With PBEsol, we obtain for a 2D slab of PtNb2S4Se2 (C2/m) (2 layers) a calculated band-gap energy of 0.0 eV.

Calculations on BaSr3Zn2 (P4mm) with HSE06 yield a near-Fermi-level density of states (DOS, window half-width ≈ 0.2 eV) of 0.721 states/eV per atom.

With MACE-MPA-0 (machine-learned potential), we obtain for ScMnPb (P4/nmm) a c44 of 15.17 GPa, a Voigt-Reuss-Hill Poisson ratio ν_VRH of 0.318, a vL (polycrystal) of 3.457 km/s, a transverse sound velocity vt of the polycrystalline aggregate of 1.788 km/s and a Debye temperature from elastic constants of 213.9 K.

With PBEsol, we obtain for the Pb3SeTe2 (010) surface (Pmmn) (9.5 Å film) a γ_surf of 0.3 J/m^2.

Calculations on Mg2Zn2S3Se (P4/mmm) with PET-OMat-S (machine-learned potential) yield an incompressibility of 74 GPa.

With r2SCAN+rVV10, we obtain for Fe2PdAl2B2 (Cmmm) a magnetic moment of 0.4 μ_B/atom.

With BEEF-vdW, we obtain for the Nb4AlC2P (11-20) surface (P-6m2) (7.9 Å film) (remark: doubtful: it includes the strain energy of another functional's geometry) a γ_surf of 2.6 J/m^2.

With PBEsol, we obtain for Ti2MoNi (P4/mmm) a near-Fermi-level density of states (DOS, window half-width ≈ 0.4 eV) of 0.914 states/eV per atom.

With HSE06, we obtain for the SrCa2Al (110) surface (P4mm) (5.4 Å film) (remark: doubtful: it includes the strain energy of another functional's geometry) a γ_surf of 0.5 J/m^2.

With r2SCAN, we obtain for a neutral Ir vacancy (13-fold site) in CrIr2 (P-62m) (27-atom cell) a near-Fermi-level density of states (DOS, window half-width ≈ 0.4 eV) of 0.951 states/eV per atom.

Calculations on the V5Sn (100) surface (Cmmm) (6.5 Å film) with HSE06 yield an electron work function of 4.9 eV.

Calculations on the Ga4AlP3As2 (11-20) surface (R3m) (3.9 Å film) with HSE06 yield an E_vac − E_VBM of 6.0 eV.

Calculations on a Li-for-Zn substitution (site 5 of 5) in Mg2Zn5S7 (R3m) (1 in 15) with HSE06 yield a calculated largest gap near EF of 3.388 eV and a calculated energy of the lowest unoccupied state relative to the highest occupied state of 0.000 eV.

Calculations on a neutral native Al interstitial in Ga3AlN2As2 (Cm) (32-atom cell) with LDA yield a near-Fermi-level density of states (DOS, window half-width ≈ 0.4 eV) of 0.140 states/eV per atom.

Calculations on Fe13InGa2 (Amm2) with r2SCAN yield a crystallographic density Dx of 8.099 g/cc, a ⟨dNN⟩ of 2.467 Å, a lattice constant a of 8.303 Å, a cell length b of 5.734 Å, a lattice constant c of 8.443 Å and an average distance from Ga to its 14 nearest neighbors of 2.716 Å.

Calculations on MgCd2Cl6 (C2/m) with rVV10 yield a hole conductivity effective mass (directional harmonic mean) of 1.696 m_e, a Hill-averaged shear modulus GH of 11.29 GPa, an E_VRH of 29.38 GPa and a Voigt-Reuss-Hill Poisson ratio ν_VRH of 0.301.

Calculations on a Br-for-O substitution in Ba2LaRuO6 (R-3) (1 in 18) with PBEsol (remark: not the ground state) yield a total magnetic moment per cell of 8 Bohr magnetons and a maximum local spin moment of 1.563 Bohr magnetons.

With HSE06, we obtain for the Nb5Ir4Rh (101) surface (P4/mmm) (11.2 Å film) a calculated band-gap energy of 0.0 eV.

With PBEsol, we obtain for the Zr8CN2 (010) surface (C2/m) (7.7 Å film) an electron work function of 3.1 eV.

Calculations on the baddeleyite-type HfO2 (100) surface (10.0 Å film) with LDA (remark: doubtful: it includes the strain energy of another functional's geometry) yield a γ_surf of 2.0 J/m^2.

Calculations on a neutral Zr vacancy (next to 7 Cu) in Zr4CoCu3 (Pmm2) (32-atom cell) with r2SCAN yield an average outward displacement of the defect's nearest neighbors of -0.085 Å and a maximum host-atom displacement of 0.138 Å.

Calculations on a Se-for-Br substitution in a sheet of LaBrI2 (1 in 8) with SCAN+rVV10 yield a total magnetic moment per cell of 1 Bohr magnetons.

With HSE06, we obtain for HfZr3Co4Ni4In4 (P-43m) an enthalpy of formation of -0.5 eV per atom.

Calculations on a Sr-for-Ba substitution in BaPd2InAl (Cmme) (1 in 6) with PBEsol yield a near-Fermi-level density of states (DOS, window half-width ≈ 0.4 eV) of 0.523 states/eV per atom.